{"compound": "LaFe₂Ga₂B", "space_group": "P4/mmm, No. 123", "method": "DFT (r2SCAN)", "⟨V_Bader⟩(La) [Å³]": 21.4, "⟨V_Bader⟩(Fe) [Å³]": 12.8, "⟨V_Bader⟩(Ga) [Å³]": 18.3, "⟨V_Bader⟩(B) [Å³]": 11.1}
{"compound": "Pu₂ClF₄", "space_group": "R3̄m, No. 166", "method": "r2SCAN+U", "⟨V_Bader⟩(Pu) [Å³]": 19.5, "⟨V_Bader⟩(Cl) [Å³]": 27.2, "⟨V_Bader⟩(F) [Å³]": 12.4}
{"compound": "Zr₃Ta₄", "space_group": "I4/mmm, No. 139", "method": "DFT (r2SCAN)", "⟨V_Bader⟩(Zr) [Å³]": 18.6, "⟨V_Bader⟩(Ta) [Å³]": 21.4}
{"compound": "CsCdBi", "space_group": "P4/nmm, No. 129", "method": "r2SCAN+rVV10", "⟨V_Bader⟩(Cs) [Å³]": 41.8, "⟨V_Bader⟩(Cd) [Å³]": 25.1, "⟨V_Bader⟩(Bi) [Å³]": 46.4}
{"compound": "Sr₂LaAl₂Sb₄", "space_group": "C2/m, No. 12", "method": "r2SCAN+rVV10", "⟨V_Bader⟩(Sr) [Å³]": 21.9, "⟨V_Bader⟩(La) [Å³]": 23.9, "⟨V_Bader⟩(Al) [Å³]": 12.8, "⟨V_Bader⟩(Sb) [Å³]": 46.4}
{"compound": "Au₅Zn", "space_group": "C2/m, No. 12", "method": "DFT (r2SCAN)", "⟨V_Bader⟩(Au) [Å³]": 18.1, "⟨V_Bader⟩(Zn) [Å³]": 11.7}
{"compound": "KMn₄(PO₄)₃", "space_group": "Pnma, No. 62", "method": "r2SCAN+U", "⟨V_Bader⟩(K) [Å³]": 19.7, "⟨V_Bader⟩(Mn) [Å³]": 10.9, "⟨V_Bader⟩(P) [Å³]": 2.8, "⟨V_Bader⟩(O) [Å³]": 15.5}
{"compound": "Zr₄RhAg", "space_group": "P4/mmm, No. 123", "method": "DFT (r2SCAN)", "⟨V_Bader⟩(Zr) [Å³]": 18.7, "⟨V_Bader⟩(Rh) [Å³]": 23.2, "⟨V_Bader⟩(Ag) [Å³]": 24.2}
{"compound": "Rh₃Ir₂Pt₃", "space_group": "Immm, No. 71", "method": "DFT (r2SCAN)", "⟨V_Bader⟩(Rh) [Å³]": 13.3, "⟨V_Bader⟩(Ir) [Å³]": 14.5, "⟨V_Bader⟩(Pt) [Å³]": 15.4}
{"compound": "HoNiSn₂", "space_group": "Pnma, No. 62", "method": "DFT (r2SCAN)", "⟨V_Bader⟩(Ho) [Å³]": 17.3, "⟨V_Bader⟩(Ni) [Å³]": 16.5, "⟨V_Bader⟩(Sn) [Å³]": 25.8}
{"compound": "synchysite CaCe(CO₃)₂F", "method": "r2SCAN+U", "⟨V_Bader⟩(Ca) [Å³]": 12.1, "⟨V_Bader⟩(Ce) [Å³]": 16.3, "⟨V_Bader⟩(C) [Å³]": 3.0, "⟨V_Bader⟩(O) [Å³]": 14.5, "⟨V_Bader⟩(F) [Å³]": 12.0}
{"compound": "In4AsP3", "space_group": "Amm2", "method": "r2SCAN+rVV10", "⟨V_Bader⟩(In) [Å³]": 21.9, "⟨V_Bader⟩(As) [Å³]": 31.7, "⟨V_Bader⟩(P) [Å³]": 29.9}
{"compound": "YIn₄", "space_group": "Imma, No. 74", "method": "DFT (r2SCAN)", "⟨V_Bader⟩(Y) [Å³]": 18.1, "⟨V_Bader⟩(In) [Å³]": 26.8}
{"compound": "Zr₃As₂", "space_group": "Pnma, No. 62", "method": "DFT (r2SCAN)", "⟨V_Bader⟩(Zr) [Å³]": 16.8, "⟨V_Bader⟩(As) [Å³]": 25.4}
{"compound": "Ca₃SnBr₈", "space_group": "R3̄m, No. 166", "method": "r2SCAN+rVV10", "⟨V_Bader⟩(Ca) [Å³]": 13.8, "⟨V_Bader⟩(Sn) [Å³]": 23.3, "⟨V_Bader⟩(Br) [Å³]": 40.3}
{"compound": "C12H9Cl4NO2", "space_group": "P-1", "method": "r2SCAN+rVV10", "⟨V_Bader⟩(C) [Å³]": 8.2, "⟨V_Bader⟩(H) [Å³]": 6.7, "⟨V_Bader⟩(O) [Å³]": 18.0, "⟨V_Bader⟩(N) [Å³]": 11.0, "⟨V_Bader⟩(Cl) [Å³]": 27.4}
{"compound": "ScMgZnSn", "space_group": "Pmmm, No. 47", "method": "DFT (r2SCAN)", "⟨V_Bader⟩(Sc) [Å³]": 12.8, "⟨V_Bader⟩(Mg) [Å³]": 7.1, "⟨V_Bader⟩(Zn) [Å³]": 25.1, "⟨V_Bader⟩(Sn) [Å³]": 34.3}
{"compound": "BaCu₄As₃", "space_group": "P4/mmm, No. 123", "method": "DFT (r2SCAN)", "⟨V_Bader⟩(Ba) [Å³]": 26.1, "⟨V_Bader⟩(Cu) [Å³]": 13.7, "⟨V_Bader⟩(As) [Å³]": 23.3}
{"compound": "Pb3SbCl3", "space_group": "P21/m", "method": "r2SCAN+rVV10", "⟨V_Bader⟩(Pb) [Å³]": 27.7, "⟨V_Bader⟩(Sb) [Å³]": 37.2, "⟨V_Bader⟩(Cl) [Å³]": 31.7}
{"compound": "La3Ag2Au", "space_group": "P4/mmm", "method": "DFT (r2SCAN)", "⟨V_Bader⟩(La) [Å³]": 24.2, "⟨V_Bader⟩(Ag) [Å³]": 30.3, "⟨V_Bader⟩(Au) [Å³]": 31.5}
{"compound": "PuCdSb₂", "space_group": "P4/nmm, No. 129", "method": "r2SCAN+rVV10", "⟨V_Bader⟩(Pu) [Å³]": 22.8, "⟨V_Bader⟩(Cd) [Å³]": 21.2, "⟨V_Bader⟩(Sb) [Å³]": 29.4}
{"compound": "Y2FeCo3", "space_group": "P63/mmc", "method": "DFT (r2SCAN)", "⟨V_Bader⟩(Y) [Å³]": 14.8, "⟨V_Bader⟩(Fe) [Å³]": 15.8, "⟨V_Bader⟩(Co) [Å³]": 16.8}
{"compound": "C₃H₆AuIN₂S", "space_group": "P2₁/c, No. 14", "method": "r2SCAN+rVV10", "⟨V_Bader⟩(Au) [Å³]": 27.0, "⟨V_Bader⟩(C) [Å³]": 7.7, "⟨V_Bader⟩(N) [Å³]": 13.8, "⟨V_Bader⟩(H) [Å³]": 5.2, "⟨V_Bader⟩(S) [Å³]": 25.1, "⟨V_Bader⟩(I) [Å³]": 46.0}
{"compound": "Tl3(B12H12)Cl", "space_group": "R-3m", "method": "DFT (r2SCAN)", "⟨V_Bader⟩(Tl) [Å³]": 31.1, "⟨V_Bader⟩(B) [Å³]": 6.5, "⟨V_Bader⟩(H) [Å³]": 9.4, "⟨V_Bader⟩(Cl) [Å³]": 33.9}